Relaxed structures from a DFT study of O on C's site at the Si core of the 90° Shockley partial in SiC (F-43m)

They can include metastable forms and reference structures, such as a clean host or a free molecule. Learned potentials proposed many of the starting structures, and made any amorphous part.

The defect in the dipole's cell (C287OSi288, charge +3, net moment 1 μB), relaxed in r2SCAN:
576
Lattice="15.0888 -15.1411 0.0158 16.9147 15.1411 -0.0209 0 0 12.3218" pbc="T T T"
C 8.439 -7.893 0.015
Si 15.608 -7.256 0.005
C 15.639 -5.361 0.007
C 20.926 -5.381 0.007
Si 22.7 -4.784 0.023
Si 6.59 -4.715 0.004
Si 17.433 -4.735 0.004
C 22.751 -2.9 0.024
C 27.847 -2.913 0.006
C 12.159 -2.803 0.015
C 17.531 -2.844 0.003
Si 2.881 -2.201 0.006
Si 14.028 -2.191 0.021
C 2.65 -0.309 0.015
C 14.245 -0.299 0.026
Si 16.099 0.339 -0.002
Si 6.066 0.372 0.029
C 16.277 2.221 0.001
C 27.271 2.156 0.003
C 11.086 2.356 -0.001
Si 18.089 2.849 -0.005
C 18.155 4.737 0.001
C 23.548 4.676 0.027
C 12.87 4.78 0.006
Si 25.35 5.315 0.002
Si 9.346 5.401 -0.009
Si 14.638 5.395 0.002
Si 19.953 5.354 0.004
C 9.342 7.247 -0.001
C 14.638 7.264 0.006
C 19.966 7.253 0.001
Si 11.106 7.862 0.021
Si 16.405 7.896 -0.001
Si 21.753 7.878 0.004
C 11.082 9.72 0.048
C 16.366 9.78 -0.006
C 21.729 9.785 -0.007
Si 12.829 10.361 0.005
Si 18.13 10.411 -0.009
C 18.039 12.303 -0.019
Si 10.919 0.546 0.125
Si 23.546 2.75 0.064
Si 24.523 -2.322 0.17
C 25.057 -0.5 0.605
Si 8.837 0.499 1.193
C 26.592 -0.492 1.314
C 13.058 -12.936 1.542
Si 14.817 -12.296 1.546
C 14.741 -10.405 1.546
C 20.036 -10.368 1.531
Si 11.131 -9.818 1.55
Si 16.507 -9.77 1.546
C 11.128 -7.895 1.546
C 16.49 -7.883 1.545
C 21.778 -7.881 1.54
Si 12.928 -7.272 1.547
Si 18.262 -7.251 1.544
C 12.959 -5.355 1.548
C 18.289 -5.369 1.544
C 7.529 -5.323 1.546
Si 20.067 -4.753 1.547
Si 9.33 -4.748 1.511
Si 14.774 -4.735 1.547
C 20.145 -2.869 1.541
C 9.355 -2.793 1.455
Si 11.202 -2.503 1.527
Si 16.7 -2.204 1.541
C 22.168 -0.383 1.489
C 16.924 -0.315 1.529
Si 18.765 0.315 1.499
Si 30.178 0.312 1.505
C 3.269 2.229 1.53
C 18.959 2.201 1.529
C 8.469 2.307 1.469
C 13.663 2.269 1.544
Si 26.27 2.719 1.55
Si 20.799 2.803 1.533
Si 4.985 2.908 1.52
Si 15.454 2.885 1.543
Si 10.206 2.971 1.53
C 20.845 4.707 1.542
C 26.244 4.66 1.537
C 10.225 4.803 1.542
C 15.502 4.756 1.544
Si 6.698 5.409 1.512
Si 11.995 5.399 1.547
Si 17.285 5.38 1.541
C 22.661 7.242 1.548
C 17.294 7.266 1.541
Si 13.751 7.884 1.548
Si 19.073 7.893 1.539
C 13.716 9.755 1.548
C 19.043 9.789 1.534
Si 15.465 10.4 1.535
Si 20.819 10.425 1.533
C 15.375 12.284 1.521
Si 17.113 12.931 1.519
C 16.902 14.823 1.508
Si 7.534 -7.262 1.557
Si 23.547 -7.286 1.552
C 23.542 -5.443 1.56
Si 25.292 -4.833 1.626
C 3.831 -2.816 1.552
C 14.868 -2.835 1.55
Si 21.924 -2.272 1.554
Si 26.965 -2.327 1.554
Si 5.606 -2.153 1.563
C 5.349 -0.264 1.603
O 11.847 -0.015 1.604
Si 3.484 0.347 1.56
Si 13.583 0.435 1.568
Si 22.653 5.317 1.566
C 11.991 7.252 1.558
C 25.262 -2.992 1.715
C 24.384 2.104 1.656
Si 23.919 0.23 1.869
C 9.158 -0.308 2.879
Si 8.576 -2.135 3.044
C 29.285 -0.335 3.006
Si 21.34 0.268 3.019
Si 27.403 0.263 2.96
Si 7.585 2.952 3.018
C 7.587 4.799 3.043
C 15.72 -12.925 3.085
Si 17.465 -12.283 3.088
C 12.053 -10.425 3.087
C 17.398 -10.401 3.085
Si 13.834 -9.787 3.086
Si 19.149 -9.757 3.08
C 8.438 -7.895 3.095
C 13.822 -7.887 3.086
C 19.132 -7.887 3.083
Si 10.231 -7.261 3.087
Si 15.608 -7.258 3.085
Si 20.896 -7.27 3.082
C 15.64 -5.363 3.086
C 20.902 -5.416 3.086
C 10.245 -5.321 3.074
Si 22.669 -4.843 3.093
Si 6.643 -4.657 3.096
Si 12.068 -4.748 3.09
Si 17.432 -4.736 3.084
C 22.673 -3.019 3.09
C 27.85 -2.9 3.101
C 12.127 -2.778 3.082
C 17.527 -2.846 3.082
C 6.651 -2.672 3.086
Si 2.866 -2.2 3.084
Si 14.02 -2.185 3.078
Si 19.325 -2.223 3.079
C 2.632 -0.308 3.077
C 14.249 -0.295 3.101
C 19.539 -0.335 3.058
Si 0.825 0.325 3.064
Si 16.111 0.339 3.084
C 11.03 2.247 3.059
C 16.285 2.221 3.079
C 21.657 2.155 3.096
C 27.247 2.161 3.062
C 5.838 2.343 3.065
Si 18.096 2.848 3.075
Si 29.035 2.814 3.058
Si 12.809 2.888 3.092
C 18.161 4.739 3.079
C 23.545 4.675 3.128
C 12.85 4.75 3.087
Si 25.351 5.313 3.086
Si 9.345 5.411 3.077
Si 14.628 5.38 3.086
Si 19.96 5.357 3.082
C 9.34 7.256 3.084
C 14.631 7.253 3.086
C 19.977 7.264 3.079
Si 11.109 7.857 3.104
Si 16.4 7.889 3.081
Si 21.769 7.896 3.085
C 11.091 9.704 3.13
C 16.362 9.774 3.075
C 21.761 9.826 3.074
Si 12.828 10.364 3.094
Si 18.125 10.407 3.072
C 18.03 12.297 3.061
Si 14.467 12.918 3.053
Si 10.854 0.406 3.154
Si 6.026 0.495 3.197
Si 23.534 2.751 3.186
Si 24.356 -2.347 3.268
C 23.841 -0.514 3.732
Si 8.132 0.504 4.249
C 22.301 -0.503 4.406
C 26.735 -0.38 4.545
C 8.453 2.314 4.547
C 13.043 -12.939 4.62
Si 14.81 -12.3 4.624
C 14.736 -10.408 4.627
C 20.034 -10.365 4.628
Si 11.15 -9.792 4.629
Si 16.503 -9.772 4.625
C 11.139 -7.878 4.624
C 16.487 -7.885 4.626
C 21.78 -7.88 4.621
Si 12.931 -7.257 4.625
Si 18.259 -7.254 4.623
Si 23.548 -7.277 4.639
Si 7.54 -7.248 4.637
C 18.283 -5.375 4.626
C 23.544 -5.427 4.646
C 7.546 -5.309 4.631
C 12.963 -5.344 4.624
Si 20.06 -4.766 4.625
Si 9.353 -4.684 4.631
Si 14.772 -4.726 4.623
C 20.13 -2.893 4.623
C 3.812 -2.833 4.618
C 14.86 -2.829 4.618
C 9.395 -2.743 4.626
Si 21.905 -2.329 4.613
Si 26.96 -2.271 4.631
Si 5.572 -2.151 4.625
Si 16.691 -2.201 4.621
C 16.917 -0.315 4.621
Si 3.423 0.338 4.632
Si 18.739 0.319 4.603
Si 30.154 0.309 4.566
C 3.262 2.229 4.615
C 13.64 2.232 4.626
C 18.946 2.206 4.618
Si 20.778 2.818 4.622
Si 26.341 2.8 4.636
Si 4.981 2.912 4.613
Si 10.199 2.921 4.61
Si 15.434 2.861 4.623
C 15.495 4.742 4.623
C 20.839 4.718 4.627
C 26.28 4.706 4.621
C 10.221 4.773 4.61
Si 22.648 5.333 4.649
Si 6.7 5.406 4.593
Si 11.989 5.387 4.632
Si 17.28 5.371 4.621
C 11.989 7.244 4.64
C 17.291 7.259 4.62
C 22.663 7.254 4.629
Si 13.75 7.877 4.628
Si 19.071 7.886 4.619
C 13.717 9.747 4.627
C 19.038 9.781 4.611
Si 15.463 10.4 4.615
Si 20.812 10.416 4.612
C 15.372 12.288 4.6
Si 17.111 12.932 4.598
C 16.895 14.825 4.577
Si 25.301 -4.821 4.684
C 25.277 -2.972 4.74
Si 11.268 -2.157 4.666
C 5.179 -0.283 4.662
C 11.587 -0.269 4.687
Si 13.444 0.361 4.664
C 24.559 2.139 4.74
Si 24.989 0.257 4.953
C 7.831 -0.288 5.955
Si 21.512 0.259 6.048
Si 8.31 -2.147 6.102
C 19.623 -0.338 6.103
C 29.365 -0.339 6.123
Si 27.569 0.262 6.079
C 21.689 2.156 6.138
C 5.882 2.254 6.136
Si 7.59 2.941 6.098
C 7.584 4.789 6.126
Si 9.347 5.397 6.15
C 18.034 12.299 6.142
Si 14.472 12.909 6.141
C 15.715 -12.925 6.166
Si 17.459 -12.28 6.164
C 12.056 -10.416 6.17
C 17.398 -10.396 6.166
Si 13.836 -9.78 6.168
Si 19.149 -9.741 6.16
C 8.442 -7.887 6.176
C 13.821 -7.878 6.167
C 19.138 -7.87 6.165
Si 10.237 -7.252 6.166
Si 15.606 -7.252 6.166
Si 20.907 -7.252 6.163
C 15.636 -5.356 6.166
C 20.926 -5.382 6.168
C 10.266 -5.331 6.154
Si 22.7 -4.784 6.184
Si 6.595 -4.708 6.17
Si 12.079 -4.717 6.169
Si 17.429 -4.732 6.165
C 22.75 -2.901 6.186
C 27.846 -2.914 6.167
C 6.525 -2.81 6.161
C 12.178 -2.817 6.163
C 17.525 -2.842 6.162
Si 2.873 -2.201 6.165
Si 14.023 -2.193 6.168
Si 19.333 -2.22 6.154
C 2.625 -0.31 6.178
C 14.277 -0.308 6.174
Si 0.81 0.324 6.156
Si 16.09 0.332 6.16
Si 6.05 0.365 6.154
C 16.276 2.215 6.162
C 27.271 2.156 6.164
C 11.077 2.349 6.156
Si 18.085 2.847 6.158
Si 23.546 2.751 6.225
Si 29.046 2.826 6.152
Si 12.832 2.914 6.168
C 18.154 4.735 6.162
C 23.549 4.679 6.188
C 12.869 4.771 6.169
Si 25.351 5.321 6.164
Si 14.635 5.388 6.166
Si 19.952 5.354 6.166
C 9.342 7.244 6.159
C 14.637 7.26 6.167
C 19.967 7.252 6.162
Si 11.106 7.861 6.182
Si 16.403 7.892 6.16
Si 21.754 7.88 6.166
C 11.082 9.719 6.209
C 16.365 9.777 6.155
C 21.73 9.786 6.154
Si 12.828 10.36 6.166
Si 18.127 10.408 6.151
Si 24.522 -2.322 6.331
Si 10.912 0.513 6.306
C 25.056 -0.499 6.766
Si 8.802 0.518 7.314
C 26.591 -0.492 7.475
C 9.398 -2.729 7.618
C 8.455 2.323 7.623
C 13.058 -12.935 7.705
Si 14.816 -12.294 7.707
C 14.741 -10.403 7.707
C 20.038 -10.371 7.692
Si 11.131 -9.811 7.711
Si 16.506 -9.768 7.706
C 11.129 -7.889 7.707
C 16.489 -7.88 7.706
C 21.778 -7.884 7.7
Si 12.926 -7.256 7.708
Si 23.548 -7.288 7.712
Si 7.542 -7.244 7.717
Si 18.261 -7.249 7.705
C 18.287 -5.367 7.706
C 23.542 -5.444 7.721
C 7.548 -5.304 7.705
C 12.959 -5.347 7.71
Si 20.065 -4.752 7.707
Si 9.358 -4.672 7.672
Si 14.767 -4.727 7.709
C 20.142 -2.869 7.702
C 3.826 -2.817 7.71
C 14.865 -2.831 7.713
Si 21.921 -2.272 7.715
Si 26.965 -2.327 7.715
Si 5.604 -2.166 7.718
Si 11.319 -2.156 7.695
Si 16.691 -2.201 7.703
C 22.166 -0.383 7.65
C 5.344 -0.272 7.747
C 16.926 -0.315 7.691
Si 3.462 0.349 7.706
Si 13.49 0.342 7.731
Si 18.76 0.314 7.661
Si 30.176 0.312 7.669
C 3.27 2.23 7.689
C 13.645 2.225 7.707
C 18.959 2.2 7.69
Si 26.271 2.721 7.711
Si 20.798 2.803 7.694
Si 4.987 2.908 7.66
Si 15.431 2.86 7.704
Si 10.205 2.96 7.684
C 15.495 4.741 7.705
C 20.847 4.708 7.703
C 26.245 4.663 7.698
C 10.223 4.799 7.701
Si 22.655 5.322 7.727
Si 6.7 5.406 7.668
Si 11.994 5.394 7.707
Si 17.279 5.373 7.702
C 11.99 7.249 7.718
C 22.667 7.248 7.708
C 17.291 7.261 7.701
Si 13.75 7.881 7.708
Si 19.071 7.889 7.7
C 13.715 9.754 7.709
C 19.041 9.786 7.694
Si 15.464 10.399 7.696
Si 20.817 10.422 7.692
C 15.374 12.283 7.682
Si 17.111 12.93 7.68
C 16.898 14.822 7.674
Si 25.292 -4.833 7.787
C 11.729 -0.297 7.768
C 24.385 2.105 7.817
C 25.262 -2.992 7.876
Si 23.918 0.231 8.029
C 9.023 -0.268 9.071
Si 27.403 0.263 9.121
C 15.723 -12.924 9.246
Si 17.466 -12.279 9.247
C 12.053 -10.424 9.247
C 17.399 -10.399 9.245
Si 13.834 -9.784 9.246
Si 19.151 -9.758 9.24
C 13.821 -7.883 9.246
C 19.133 -7.889 9.244
Si 15.606 -7.254 9.247
Si 20.896 -7.272 9.242
Si 10.232 -7.244 9.243
C 15.638 -5.359 9.249
C 20.902 -5.417 9.247
C 10.251 -5.306 9.232
Si 6.645 -4.66 9.248
Si 12.07 -4.707 9.246
Si 17.429 -4.733 9.246
C 17.523 -2.844 9.246
C 6.643 -2.684 9.245
Si 2.868 -2.203 9.243
Si 19.322 -2.222 9.241
Si 8.565 -2.124 9.183
C 2.642 -0.307 9.241
C 19.537 -0.335 9.22
C 29.283 -0.335 9.169
Si 0.824 0.326 9.227
Si 16.103 0.332 9.248
Si 21.339 0.268 9.18
C 11.014 2.245 9.228
C 16.284 2.216 9.241
C 27.247 2.162 9.223
C 5.844 2.333 9.222
Si 18.092 2.845 9.235
Si 29.035 2.815 9.218
Si 12.798 2.872 9.237
Si 7.594 2.955 9.167
C 12.847 4.743 9.247
C 18.159 4.737 9.24
C 7.585 4.797 9.207
Si 25.352 5.318 9.245
Si 9.346 5.409 9.235
Si 14.624 5.374 9.243
Si 19.959 5.356 9.243
C 14.63 7.25 9.246
C 9.34 7.255 9.245
C 19.977 7.263 9.24
Si 16.399 7.887 9.241
Si 21.769 7.896 9.244
C 16.362 9.773 9.236
C 21.761 9.824 9.233
Si 18.124 10.406 9.232
C 18.031 12.298 9.222
Si 14.467 12.918 9.214
C 8.441 -7.89 9.255
Si 22.669 -4.844 9.253
C 22.672 -3.019 9.25
C 27.85 -2.9 9.262
C 12.149 -2.8 9.266
Si 14.015 -2.187 9.256
C 14.283 -0.303 9.28
Si 10.847 0.373 9.269
Si 5.948 0.504 9.311
C 21.657 2.155 9.257
Si 23.535 2.753 9.346
C 23.546 4.678 9.288
Si 11.109 7.856 9.263
C 11.091 9.704 9.291
Si 12.828 10.364 9.254
Si 24.355 -2.347 9.428
C 23.841 -0.514 9.893
Si 8.171 0.53 10.493
C 22.301 -0.503 10.566
C 26.734 -0.38 10.706
Si 30.155 0.31 10.727
C 8.445 2.324 10.722
C 16.899 14.825 10.739
C 13.044 -12.939 10.78
Si 14.811 -12.3 10.784
C 14.737 -10.408 10.787
C 20.039 -10.368 10.788
Si 11.149 -9.792 10.787
Si 16.504 -9.772 10.786
C 11.139 -7.879 10.781
C 16.488 -7.885 10.786
C 21.78 -7.881 10.784
Si 12.932 -7.259 10.785
Si 18.259 -7.254 10.784
Si 23.548 -7.277 10.8
Si 7.539 -7.25 10.795
C 18.284 -5.375 10.786
C 23.544 -5.427 10.806
C 7.545 -5.311 10.791
C 12.964 -5.346 10.783
Si 20.06 -4.766 10.785
Si 25.301 -4.821 10.845
Si 9.352 -4.686 10.778
Si 14.773 -4.727 10.789
C 20.131 -2.893 10.783
C 3.816 -2.829 10.779
C 14.862 -2.83 10.798
C 9.389 -2.741 10.78
Si 21.905 -2.329 10.773
Si 26.96 -2.271 10.791
Si 5.583 -2.172 10.777
Si 11.263 -2.16 10.804
Si 16.693 -2.202 10.788
C 5.235 -0.288 10.822
C 16.92 -0.315 10.789
Si 18.741 0.319 10.767
Si 3.43 0.35 10.789
Si 13.443 0.363 10.803
C 3.269 2.232 10.775
C 13.638 2.233 10.783
C 18.947 2.206 10.779
Si 20.779 2.818 10.782
Si 26.341 2.8 10.796
Si 4.988 2.913 10.786
Si 10.206 2.926 10.757
Si 15.434 2.861 10.777
C 15.495 4.742 10.783
C 20.839 4.718 10.787
C 26.28 4.706 10.78
C 10.219 4.775 10.775
Si 22.647 5.333 10.809
Si 6.702 5.406 10.758
Si 11.989 5.388 10.786
Si 17.28 5.372 10.78
C 11.988 7.244 10.8
C 17.291 7.26 10.78
C 22.663 7.254 10.79
Si 13.751 7.877 10.787
Si 19.071 7.886 10.779
C 13.718 9.747 10.788
C 19.039 9.783 10.772
Si 15.464 10.401 10.775
Si 20.814 10.415 10.771
C 15.374 12.289 10.761
Si 17.113 12.932 10.759
C 25.277 -2.972 10.9
C 11.566 -0.268 10.891
C 24.559 2.139 10.901
Si 24.988 0.257 11.113
Si 8.3 -2.166 12.24
C 7.859 -0.291 12.152
Si 21.514 0.259 12.209
Si 27.569 0.261 12.239
C 15.719 -12.925 12.325
Si 17.462 -12.281 12.331
C 12.056 -10.418 12.329
C 17.399 -10.397 12.326
Si 13.837 -9.784 12.329
Si 19.15 -9.742 12.324
C 13.822 -7.883 12.327
C 19.139 -7.871 12.324
Si 10.235 -7.27 12.321
Si 20.907 -7.252 12.324
C 10.259 -5.346 12.311
Si 12.077 -4.762 12.32
C 6.524 -2.814 12.322
Si 19.337 -2.221 12.315
C 19.626 -0.339 12.265
C 29.366 -0.338 12.283
Si 0.818 0.326 12.314
C 21.689 2.155 12.299
C 5.887 2.255 12.308
Si 29.046 2.825 12.312
Si 7.591 2.947 12.278
Si 12.842 2.932 12.313
C 7.585 4.791 12.295
Si 14.472 12.909 12.302
